{"formula": "Cu (copper)", "sg": "Fm-3m", "case": "ordered alloy with Ag substituting for 1 of 16 Cu atoms, neutral Cu15Ag cell of space group Im-3m, uniaxial tension along [110], other stress components relaxed", "xc": "r²SCAN", "remark": "not checked against measurements; earlier instabilities weren't tested", "ideal tensile strength (first peak of the true stress) [GPa]": 4.79, "engineering tensile strain at the peak stress [%]": 7.5, "change in the ideal tensile strength from the pure host's [%]": -11.9}
{"formula": "IrO2 (iridium dioxide)", "sg": "P4_2/mnm", "case": "rutile type, tensile loading in the [001] direction, transverse and shear stresses relaxed", "xc": "r²SCAN", "remark": "this method missed its lab check; run without spin, though a magnetic state lies lower at the highest stress; in r2SCAN an instability sets in before the peak", "ideal tensile strength (first peak of the true stress) [GPa]": 65.1, "ratio of the ideal strength to the Young's modulus": 0.124}
{"formula": "GeTe (germanium monotelluride)", "sg": "R3m", "case": "polar rhombohedral, tensile loading along [2-1-13] with the other five stress components relaxed", "xc": "HSE06 on r²SCAN geometries", "remark": "the same calculation in r2SCAN missed its lab check; a rough estimate, from a coarse k-mesh; the functionals may not fail in the same way", "ideal tensile strength (estimated at r2SCAN's peak strain) [GPa]": 1.67}
{"formula": "Σ9 (221)[1-10] symmetric tilt grain boundary in fcc Au", "case": "elongated perpendicular to the interface at 0 K, in-plane lattice constrained, 76-site bicrystal, least width 5.8 Å, interfaces separated by 13 Å, 450 eV cutoff", "xc": "RPBE", "remark": "not checked against measurements; usually a few % past an instability", "ideal tensile strength (the highest normal stress) [GPa]": 5.7}
{"formula": "Ni2Si", "sg": "Pnma", "case": "Co2Si-type structure, axes b < a < c, in tension along [100], other stresses relaxed", "xc": "r²SCAN", "remark": "this method missed its lab check", "ideal tensile strength (first peak of the true stress) [GPa]": 4.74, "ratio of the ideal strength to the Young's modulus": 0.032}
{"formula": "Mo", "sg": "Im-3m", "case": "ordered alloy with Se on 1 of 16 Mo sites, neutral Mo15Se cell of symmetry Pm-3m, in tension along [100], other stresses relaxed", "xc": "RPBE", "remark": "not checked against measurements; earlier instabilities weren't tested", "ideal tensile strength (first peak of the true stress) [GPa]": 22.0, "engineering tensile strain at the peak stress [%]": 12.5, "change in the ideal tensile strength from the pure host's [%]": -19.9}
{"formula": "CoAl", "sg": "Pm-3m", "case": "in tension along [221], other stresses relaxed", "xc": "RPBE", "remark": "the same calculation in r2SCAN missed its lab check; in r2SCAN an instability sets in before the peak", "ideal tensile strength (first peak of the true stress) [GPa]": 26.7}
{"formula": "PtAl2 (platinum dialuminide)", "sg": "Fm-3m", "case": "fluorite phase, relaxed tensile test along [100], constant confining pressure of 4 GPa, σ and ε referenced to the hydrostatically compressed crystal", "xc": "PBEsol", "remark": "not checked against measurements; in r2SCAN an instability sets in before the peak", "ideal tensile strength (first peak of the true stress) [GPa]": 42.3, "engineering tensile strain at the peak stress [%]": 55}
{"formula": "LiF", "sg": "Fm-3m", "case": "in tension along [111], other stresses relaxed", "xc": "HSE06 on r²SCAN geometries", "remark": "the same calculation in r2SCAN missed its lab check; in r2SCAN an instability sets in before the peak", "ideal tensile strength (estimated at r2SCAN's peak strain) [GPa]": 37.5}
{"formula": "NbN", "sg": "Fm-3m", "case": "in tension along [221], other stresses relaxed", "xc": "PBEsol", "remark": "the same calculation in r2SCAN missed its lab check; in r2SCAN the structure is unstable, or nearly so, even before it's strained; the functionals may not fail in the same way; earlier instabilities weren't tested", "ideal tensile strength (first peak of the true stress) [GPa]": 56.6}
{"formula": "W", "sg": "Im-3m", "case": "ordered alloy with S on 1 of 16 W sites, neutral W15S cell of symmetry P4mm, in tension along [100], other stresses relaxed", "xc": "r²SCAN", "remark": "not checked against measurements; the cell distorts with no load, and only one orientation of that was followed; earlier instabilities weren't tested", "ideal tensile strength (first peak of the true stress) [GPa]": 23.3, "engineering tensile strain at the peak stress [%]": 11.2, "change in the ideal tensile strength from the pure host's [%]": -28.0}
{"formula": "TaAl3 (tantalum trialuminide)", "sg": "I4/mmm", "case": "D0₂₂-type, tensile strain along [100] with all other stress components relaxed", "xc": "r²SCAN", "remark": "this method missed its lab check; in r2SCAN an instability sets in before the peak", "ideal tensile strength (first peak of the true stress) [GPa]": 23.6, "ratio of the ideal strength to the Young's modulus": 0.104}
{"formula": "Ru", "sg": "Fm-3m", "case": "under a constant hydrostatic pressure of 4 GPa, in tension along [100], other stresses relaxed, stress and strain counted from the hydrostatic state", "xc": "PBEsol", "remark": "not checked against measurements; in r2SCAN an instability sets in before the peak", "ideal tensile strength (first peak of the true stress) [GPa]": 54.2, "engineering tensile strain at the peak stress [%]": 22.5}
{"formula": "ZrB2 (zirconium diboride)", "sg": "P6/mmm", "case": "AlB2-type phase, stretched in the [0001] direction under uniaxial stress conditions", "xc": "r²SCAN", "remark": "this method missed its lab check", "ideal tensile strength (first peak of the true stress) [GPa]": 55.1, "ratio of the ideal strength to the Young's modulus": 0.139}
{"formula": "SnS2 (tin(IV) sulfide)", "sg": "P-3m1", "case": "1T phase, [10-10] uniaxial tensile loading, remaining stresses relaxed to zero", "xc": "optB88-vdW", "remark": "the same calculation in r2SCAN+rVV10 missed its lab check; in r2SCAN+rVV10 an instability sets in before the peak", "ideal tensile strength (first peak of the true stress) [GPa]": 9.35}
{"formula": "Pd (palladium)", "sg": "Fm-3m", "case": "[100] tensile deformation with full transverse and shear relaxation", "xc": "RPBE", "remark": "the same calculation in r2SCAN missed its lab check; in r2SCAN an instability sets in before the peak", "ideal tensile strength (first peak of the true stress) [GPa]": 20.4}